Calculated properties

Within HSE06 on r2SCAN geometries, an O atom (bonded to 2 In, 1 Ga and 1 Zn at 1.94 to 2.17 Å) in amorphous In-Ga-Zn oxide (In:Ga:Zn = 1:4:1) (defect-free, quenched sample 4) (remark: such values missed their lab check; a learned potential made the glass) is found to have a quadrupole coupling C_Q of ¹⁷O of -3.02 MHz. A loss peak (mostly the antisymmetric deformation of CH3 bonded to Si) in the infrared difference spectrum (after less before, reacting groups only, field normal to the surface, 20 cm-1 line width) of the step O-SiMe3* + MgCp2 → O-Mg(C5H5)* + Si(C5H5)Me3 (earlier: SiMe3(NMe2) binds at O-H and loses NMe2 as HNMe2) on SiO2(101) (α-cristobalite, 4.9 single silanols/nm²) (1.6 nm² cell) was studied in r2SCAN+rVV10 (remark: not checked against measurements; the product may have lower forms), where its infrared intensity lost (per cell, as that of one line of the same height) equals 6.9 km/mol. Within r2SCAN meta-GGA, the recoil ejection of S from the surface of ML WS2 (kick 50° from the outward normal at a random open azimuth to the S atom, which has 3 S-W bonds to the surface and is outermost, 1.39 nm² cell at 0 K) is found to have a mean length of its S-W bonds to the surface (before the kick) of 2.40 Å, a Bader charge of the kicked S (before the kick) of -0.63 e and a mean Bader charge of the W bonded to it (before the kick) of 1.25 e. Zn_C in cubic diamond (C) (charge -1, spin 1/2, about C3v symmetry, nucleus: C with 4 C at 1.51 to 1.56 Å, 4.15 Å from the atom with the most spin, mean of 3 alike) was studied in DD-PBE0 on HSE06 geometries, where its isotropic ¹³C hyperfine coupling a equals 3.86 MHz, its axial ¹³C hyperfine coupling b (A∥ = a + 2b) equals 1.92 MHz and its net spin on the atom (in its Voronoi cell) equals 0.014 electrons. Within HSE06 hybrid DFT, a near-interface O_i at the GaN(0001)/Al2SiO5 interface (0.0 Å into the amorphous Al2SiO5 from interface 2, the N face, (000-1), of GaN against Al2SiO5, bonded to 1 Al + 3 Ga at charge +2, bonded to 1 Ga + 2 Si at charge -2) (remark: one site in one model; this method missed its lab check) is found to have a transition level above valence band of GaN (0/-2) of 2.61 eV, a transition level below conduction band of GaN (0/-2) of 0.60 eV, a transition level above valence band of amorphous Al2SiO5 (0/-2) of 3.56 eV and a transition level below conduction band of amorphous Al2SiO5 (0/-2) of 2.15 eV. NH2 on GaN(0001) where there are three F to every four outermost Ga atoms (coverage 0.95 per nm², intact) was studied in ωB97M-V//r2SCAN+rVV10 (remark: not checked against measurements; the slab has an unscreened polarization field; a bond of the surface opens), where its adsorption energy (negative if bound) equals -2.02 eV. a Si dangling bond (backed by three O) with added F near the interface of SiO2 on Si0.5Ge0.5(001) strained to Si (3.2 Å into the amorphous SiO2 from interface 2) was studied in HISS (remark: one site in one model; the site was built around H, so may be tight; a lower structure may be missing; not checked against measurements), where its binding energy (positive if bound) relative to a free F atom (charge 0 before and after) equals 7.10 eV, its binding energy (positive if bound) relative to a free F atom (Fermi level at the VBM of Si0.5Ge0.5) equals 7.10 eV, its binding energy (positive if bound) relative to a free F atom (Fermi level at mid-gap of Si0.5Ge0.5) equals 7.10 eV and its binding energy (positive if bound) relative to a free F atom (Fermi level at the CBM of Si0.5Ge0.5) equals 7.10 eV. SiH3N(CH3)2(ads) → N(CH3)2(ads) + SiH3(ads) on iPr-dad-precovered Co/Si-terminated CoSi(100) (0.6 iPr-dad per nm²) (1.56 nm² cell, iPr-dad: 1,4-diisopropyl-1,4-diazabutadiene) was studied in harmonic transition-state theory on optB88-vdW//rev-vdW-DF2 (remark: the same calculation in rev-vdW-DF2 missed its lab check on clean surfaces' barriers; it may split as it lands; only an estimate, as no saddle converged; may be too fast, as any rise to the separated fragments isn't counted), where its log10 of the forward rate constant in s⁻¹ (200 °C) equals 2.9, its log10 of the forward rate constant in s⁻¹ (300 °C) equals 4.7 and its log10 of the forward rate constant in s⁻¹ (400 °C) equals 6.0. subsurface fluorine occupying an interstitial position in Si-terminated ZrSi2(021) (axes c < a < b, the most weakly bound atom of an adsorbed layer of 9.8 F atoms/nm² (6 per cell), with the others left on the surface, most stable site 2.58 to 5.16 Å deep) was studied in rev-vdW-DF2, where its largest displacement of a host atom (in the cell, from all its F atoms together) equals 0.91 Å and its strain energy of the host lattice (in the cell, from all its F atoms together) equals 3.91 eV. Within ωB97M-V/SMD//B3LYP-D4, the reaction of PO(OH)2-OPO(OH)2 (phosphosilicate glass model cluster) with H3PO4 in water to break the P–O bond (3 further explicit waters, etchant at 1 mol/L, an alternative to the lowest path found, associative path) (remark: this method missed its lab check) is found to have a Gibbs energy barrier at 25 °C (largest rise from the reactants or any minimum reached first) of 102.8 kJ/mol. A Ga atom (bonded to 5 O; to 4 O without the defect; 2.60 Å from the defect) at interstitial H (charge +1; as a hydroxyl; nearest metals Ga at 2.6 Å, Ga at 2.6 Å, In at 2.7 Å, Zn at 2.8 Å and Ga at 2.8 Å) in amorphous In-Ga-Zn oxide (In:Ga:Zn = 2:3:1) was studied in HSE06 on r2SCAN geometries (remark: such values missed their lab check; a learned potential made the glass; includes a lasting rearrangement of the glass), where its quadrupole coupling C_Q of ⁷¹Ga equals 34.6 MHz. A C atom (in C5H5; bonded to H and 2 C; C-C 1.41 Å) of reacted NiCp2 (split into C5H5Ni (on N) and C5H5 (on Ti)) on clean TiN(100) (coverage 0.86 per nm²) was studied in r2SCAN ΔSCF on r2SCAN+rVV10 geometries (remark: not checked against measurements; other products may be lower), where its core-level C 1s binding-energy shift (relative to C bonded to 4 H in gaseous CH4, after adding the adsorbate-free surface's work function) equals -3.89 eV, its initial-state part of the C 1s shift (relative to C bonded to 4 H in gaseous CH4, after adding the adsorbate-free surface's work function) equals -0.16 eV and its final-state (screening) part of the C 1s shift (relative to C bonded to 4 H in gaseous CH4, after adding the adsorbate-free surface's work function) equals -3.73 eV.